Calculated properties

| Crystal | Symmetry | Functional | Result |
|---|---|---|---|
| FePtP | P4/nmm | PBEsol | elastic constant C33 400.4 GPa; elastic constant C44 20.96 GPa; Poisson's ratio (Hill average) 0.392; longitudinal speed of sound in a polycrystal 4.846 km/s; transverse speed of sound in a polycrystal 2.041 km/s; elastic Debye temperature 296.3 K |
| AgCu | P4/nmm | PBEsol | elastic constant C33 150.7 GPa; elastic constant C44 66.06 GPa; Poisson's ratio (Hill average) 0.362; longitudinal speed of sound in a polycrystal 4.349 km/s; transverse speed of sound in a polycrystal 2.024 km/s; elastic Debye temperature 281.2 K |
| MgLaAu2Zn2 | P-3m1 | PBEsol | elastic constant C33 101.6 GPa; elastic constant C44 6.19 GPa; Poisson's ratio (Hill average) 0.406 |
| BaCdO2 | P3_121 | HSE06 | elastic constant C33 100.7 GPa; elastic constant C44 19.75 GPa; Poisson's ratio (Hill average) 0.373; longitudinal speed of sound in a polycrystal 4.178 km/s; transverse speed of sound in a polycrystal 1.882 km/s; elastic Debye temperature 234.4 K |
| HfRu4Zn2Ge | P4/mmm | PBEsol | elastic constant C33 311.1 GPa; elastic constant C44 122.9 GPa; Poisson's ratio (Hill average) 0.307; longitudinal speed of sound in a polycrystal 5.477 km/s; transverse speed of sound in a polycrystal 2.888 km/s; elastic Debye temperature 398.5 K |
| Ga3AlP2Bi2 | R3m | PBEsol | elastic constant C33 108.3 GPa; elastic constant C44 23.98 GPa; Poisson's ratio (Hill average) 0.296; longitudinal speed of sound in a polycrystal 3.949 km/s; transverse speed of sound in a polycrystal 2.126 km/s; elastic Debye temperature 239.6 K |
| Hf6CO2 | P-31m | PBEsol | elastic constant C33 311.5 GPa; elastic constant C44 76.08 GPa; Poisson's ratio (Hill average) 0.300; longitudinal speed of sound in a polycrystal 4.666 km/s; transverse speed of sound in a polycrystal 2.495 km/s; elastic Debye temperature 334.6 K |
| Na2HgSnSe4 | I-4 | r2SCAN | elastic constant C33 23.48 GPa; elastic constant C44 12.88 GPa; Poisson's ratio (Hill average) 0.380; longitudinal speed of sound in a polycrystal 2.758 km/s; transverse speed of sound in a polycrystal 1.213 km/s; elastic Debye temperature 130.0 K |
| ZrRuN | P4/nmm | PBEsol | elastic constant C33 461.3 GPa; elastic constant C44 125.8 GPa; Poisson's ratio (Hill average) 0.273; longitudinal speed of sound in a polycrystal 7.134 km/s; transverse speed of sound in a polycrystal 3.986 km/s; elastic Debye temperature 568.2 K |
| Ta2Mo2S7Se | P3m1 | rVV10 | elastic constant C33 57.24 GPa; elastic constant C44 8.92 GPa; Poisson's ratio (Hill average) 0.278 |
| RbKMgH4 | I4mm | PBEsol+D4 | elastic constant C33 41.47 GPa; elastic constant C44 12.15 GPa; Poisson's ratio (Hill average) 0.207; longitudinal speed of sound in a polycrystal 4.472 km/s; transverse speed of sound in a polycrystal 2.718 km/s; elastic Debye temperature 356.5 K |
| Sn4PbSi3 | R3m | LDA | elastic constant C33 114.1 GPa; elastic constant C44 29.26 GPa; Poisson's ratio (Hill average) 0.258; longitudinal speed of sound in a polycrystal 4.116 km/s; transverse speed of sound in a polycrystal 2.349 km/s; elastic Debye temperature 256.0 K |
| FrRbK2OCl2 | I4mm | PBEsol | elastic constant C33 27.71 GPa; elastic constant C44 2.94 GPa; Poisson's ratio (Hill average) 0.311; longitudinal speed of sound in a polycrystal 2.696 km/s; transverse speed of sound in a polycrystal 1.411 km/s; elastic Debye temperature 148.1 K |
| Co2TaSi3 | P-4m2 | HSE06 | elastic constant C33 339.5 GPa; elastic constant C44 95.74 GPa; Poisson's ratio (Hill average) 0.307; longitudinal speed of sound in a polycrystal 6.449 km/s; transverse speed of sound in a polycrystal 3.400 km/s; elastic Debye temperature 473.1 K |
| LuScIn | P4/nmm | PBEsol | elastic constant C33 143.3 GPa; elastic constant C44 26.04 GPa; Drude plasma energy (mean over directions) 2.578 eV; Drude plasma energy (in the basal plane) 2.794 eV; Drude plasma energy (along c) 2.080 eV; resistivity times mean free path, ρλ (mean over directions) 18.97 10⁻¹⁶ Ω m² |
| HfTiSe2Te2 | P3m1 | rVV10 | elastic constant C33 40.37 GPa; elastic constant C44 11.23 GPa; Poisson's ratio (Hill average) 0.252 |
| CsKSbF6 | P3m1 | PBEsol | elastic constant C33 22.07 GPa; elastic constant C44 8.98 GPa; Poisson's ratio (Hill average) 0.344; longitudinal speed of sound in a polycrystal 2.696 km/s; transverse speed of sound in a polycrystal 1.313 km/s; elastic Debye temperature 167.7 K |
| WHfSe3Te | P3m1 | r2SCAN+rVV10 | elastic constant C33 48.09 GPa; elastic constant C44 10.56 GPa; Poisson's ratio (Hill average) 0.331 |
| HfZrCS | R3m | PBEsol | elastic constant C33 350.2 GPa; elastic constant C44 154.6 GPa; Poisson's ratio (Hill average) 0.211; longitudinal speed of sound in a polycrystal 6.398 km/s; transverse speed of sound in a polycrystal 3.873 km/s; elastic Debye temperature 519.8 K |
| Cu2CdTiS4 | I-42m | AM05 | elastic constant C33 91.63 GPa; elastic constant C44 19.00 GPa; Poisson's ratio (Hill average) 0.395; longitudinal speed of sound in a polycrystal 4.825 km/s; transverse speed of sound in a polycrystal 2.012 km/s; elastic Debye temperature 250.2 K |
| Ti5Pt3 | P4/mmm | PBEsol | elastic constant C33 234.3 GPa; elastic constant C44 78.24 GPa; Poisson's ratio (Hill average) 0.376 |
| Y2Pt3CuAl2 | P3m1 | PBEsol | elastic constant C33 171.6 GPa; elastic constant C44 50.87 GPa; Poisson's ratio (Hill average) 0.327; longitudinal speed of sound in a polycrystal 4.358 km/s; transverse speed of sound in a polycrystal 2.209 km/s; elastic Debye temperature 281.3 K |
| Nb3Co2Mg3 | P-62m | PBEsol | elastic constant C33 215.3 GPa; elastic constant C44 35.32 GPa; Poisson's ratio (Hill average) 0.346; longitudinal speed of sound in a polycrystal 5.621 km/s; transverse speed of sound in a polycrystal 2.730 km/s; elastic Debye temperature 360.9 K |
| PdAuCuSn2 | P3m1 | PBEsol | elastic constant C33 213.9 GPa; elastic constant C44 18.63 GPa; Poisson's ratio (Hill average) 0.411; longitudinal speed of sound in a polycrystal 3.599 km/s; transverse speed of sound in a polycrystal 1.400 km/s; elastic Debye temperature 177.7 K |
| YZrPt | P4/nmm | HSE06 | elastic constant C33 174.2 GPa; elastic constant C44 27.34 GPa; Poisson's ratio (Hill average) 0.341; longitudinal speed of sound in a polycrystal 4.150 km/s; transverse speed of sound in a polycrystal 2.040 km/s; elastic Debye temperature 235.8 K |
| K2SrLa3Ca6 | I4mm | PBEsol | elastic constant C33 14.75 GPa; elastic constant C44 11.62 GPa; highest zone-centre vibration of the computed cell 164.2 cm⁻¹; Poisson's ratio (Hill average) 0.263; longitudinal speed of sound in a polycrystal 2.989 km/s; transverse speed of sound in a polycrystal 1.695 km/s |
| BaAu2Si2 | I4/mmm | optPBE-vdW | elastic constant C33 119.8 GPa; elastic constant C44 48.14 GPa; Poisson's ratio (Hill average) 0.300; longitudinal speed of sound in a polycrystal 3.675 km/s; transverse speed of sound in a polycrystal 1.966 km/s; elastic Debye temperature 233.3 K |
| Sc3TiBi2P2 | P3m1 | PBEsol | elastic constant C33 137.0 GPa; elastic constant C44 66.39 GPa; Poisson's ratio (Hill average) 0.342; longitudinal speed of sound in a polycrystal 4.413 km/s; transverse speed of sound in a polycrystal 2.163 km/s; elastic Debye temperature 263.2 K |
| Sc2HfInC | P4/mmm | PBEsol | elastic constant C33 307.5 GPa; elastic constant C44 87.17 GPa; Poisson's ratio (Hill average) 0.189; longitudinal speed of sound in a polycrystal 5.840 km/s; transverse speed of sound in a polycrystal 3.616 km/s; elastic Debye temperature 452.9 K |
| B7N4P3 | I-4m2 | PBEsol | elastic constant C33 513.9 GPa; elastic constant C44 255.0 GPa; Poisson's ratio (Hill average) 0.155; Vickers hardness (empirical estimate) 34.52 GPa; longitudinal speed of sound in a polycrystal 13.03 km/s; transverse speed of sound in a polycrystal 8.327 km/s |
| Ti5Fe | P4/mmm | PBEsol | elastic constant C33 167.2 GPa; elastic constant C44 62.39 GPa; Poisson's ratio (Hill average) 0.325; longitudinal speed of sound in a polycrystal 6.160 km/s; transverse speed of sound in a polycrystal 3.135 km/s; elastic Debye temperature 422.3 K |
| RhPt3 | P4/mmm | r2SCAN | elastic constant C33 351.0 GPa; elastic constant C44 85.53 GPa; Poisson's ratio (Hill average) 0.374; longitudinal speed of sound in a polycrystal 4.431 km/s; transverse speed of sound in a polycrystal 1.987 km/s; elastic Debye temperature 270.9 K |